First-principles data

trigonal ZnZrB4C16N16 (P-3m1, #164) by r2SCAN+rVV10 (remark: the magnetic order is undecided) => magnetic moment 0.05 Bohr magnetons per atom
triclinic Mg32MoPt16Sn15 (P1, #1) by r2SCAN => volume per atom 19.3 Å³/atom
monoclinic PbZrO4 (P2/c, #13) by HSE06 => calculated lowest direct bandgap 3.52 eV
VCr2B4 (Immm), (001) surface, no spin by r2SCAN => surface formation energy 3.36 J m-2
trigonal Mg2TiIr3 (P-3m1, #164) by r2SCAN => volume per atom 14.6 Å³/atom
rhombohedral ZnInGaO4 (R3m, #160), Mg_Ga defect by r2SCAN, against HSE06's band edges => EA − EV 0.84 eV, deepest defect transition level, from the nearer of the VBM and CBM 0.84 eV, defect-related photoluminescence (PL) peak energy 1.50 eV, classical capture barrier 0.82 eV
trigonal Ga4Al2O9 (P-3c1, #165), face: (0 0 1) by a learned potential, on slabs that it relaxed and DFT didn't => mean surface energy γ of the equilibrium morphology (slabs relaxed by ML force field, not by DFT) 1.73 J m-2, surface area share of the dominant form in the equilibrium morphology (slabs relaxed by ML potential, not DFT) 42 %, equilibrium morphology flatness from MLFF-optimised slabs without DFT re-optimisation 1.26, elongation of the Wulff polyhedron based on surface slabs relaxed by a machine-learned force field instead of DFT 1, equilibrium morphology sphericity (slabs optimised by ML potential, not by DFT) 0.94, area fraction of {001} facets in the Wulff shape (MLIP-relaxed slabs, no DFT relaxation) 24.2 %
orthorhombic K2HoWO4(PO4) (Ibca, #73) by r2SCAN => shear elastic modulus 26 GPa, E 69 GPa
orthorhombic NaTaO3 (Pnma, #62) by DD-RSH-CAM with spin-orbit coupling => calculated band gap 5.24 eV; vs experiment: band gap 3.91 eV
tetragonal ordered ZnTe0.5S0.5 (I-42d, #122) by HSE06 => calculated band gap 2.57 eV; vs experiment: ZnTe0.5S0.5 (alloy): band gap 2.36 eV
rhombohedral La2NiOsO6 (R-3, #148) by r2SCAN, with faces that a learned potential relaxed and DFT didn't => 5 nm particle formation energy from slabs optimized with a machine learning potential rather than DFT -2.303 eV/atom
orthorhombic TiAg3(001) surface (Pmmn, #59) by r2SCAN => surface formation energy 1.15 J m-2
orthorhombic Ba3Ti3O8 (Cmcm, #63), spin-unpolarized by r2SCAN => mass per unit volume 5.67 g/cm3, cohesive energy 6.30 eV/atom, DOS at the Fermi level 0.639 per eV per atom
TaPd12In3 (Cmmm) by r2SCAN => magnetic moment 0.00 Bohr magnetons per atom
C15 ScAl2(100) surface (Fd-3m, #227) by r2SCAN+rVV10 => surface formation energy 1.70 J m-2
rhombohedral Cs2NaCrF6 (R-3m, #166) by r2SCAN+U => mass per unit volume 4.45 g/cm3, energy relative to competing phases -41 meV atom⁻¹
tetragonal SrMg4Sn2(201) surface (P4_2/mnm, #136) by r2SCAN => surface formation energy 0.71 J m-2
triclinic Zn4Sn3RuP16O48 (P1, #1) by HSE06 => calculated lowest direct bandgap 3.96 eV
monoclinic P4O6(10-2) surface (P2_1/m, #11) by r2SCAN+rVV10 => surface formation energy 0.15 J m-2
tetragonal ZrVSi (P4/nmm, #129) by PBEsol => mass per unit volume 5.92 g/cm3, energy relative to competing phases -46 meV atom⁻¹, DOS at the Fermi level 0.49 per eV per atom
Re2Rh (Cmcm) by r2SCAN+rVV10 => incompressibility 373 GPa
monoclinic CoGa3(NO2)4(NO3)16 (C2, #5) by r2SCAN+rVV10 => magnetic moment 0.00 Bohr magnetons per atom
Zr5Al3C (P63/mcm), interstitial F by r2SCAN => binding energy of a single interstitial F atom 3.18 eV, relaxation volume of one F interstitial 10.6 Å^3, ΔM_tot of the cell on adding one F atom 0.00 Bohr magnetons
monoclinic ZrNF (P2_1/c, #14) by HSE06 => calculated lowest direct bandgap 3.75 eV, calculated electronic band gap Eg with SOC included 3.29 eV
Hf3SiC2 (P63/mmc) by r2SCAN => Wulff shape elongation 1.24, equilibrium crystal shape (ECS) flatness 1, percentage area of the main crystallographic form in the equilibrium habit 49 %, mean surface energy of the equilibrium morphology 2.29 J m-2, formation energy of a 5-nanometer particle -0.682 eV/atom, Wadell sphericity of the Wulff polyhedron 0.93
monoclinic HgO2 (C2/m, #12) by HSE06 => calculated band gap 2.08 eV
monoclinic Hf4CO (P2_1/c, #14), Zn_i defect by r2SCAN => binding energy of a single interstitial Zn atom -2.27 eV, voltage for inserting one zinc atom -1.14 V, relaxation volume of one Zn interstitial 12.8 Å^3, ΔM_tot of the cell on adding one Zn atom 0.00 Bohr magnetons
Al2SnO5 (C2/c) by HSE06 => calculated band gap 4.00 eV
rhombohedral Bi2AsTe(0001) surface (R-3m, #166) by r2SCAN+rVV10 => electron work function 4.54 eV
orthorhombic InI (Cmcm, #63) by HSE06 => calculated band gap 1.41 eV
tetragonal SrBe2As2(102) surface (I4/mmm, #139) by r2SCAN+rVV10 => surface formation energy 0.72 J m-2
orthorhombic LaPm2Si4 (Immm, #71) by r2SCAN => incompressibility 89 GPa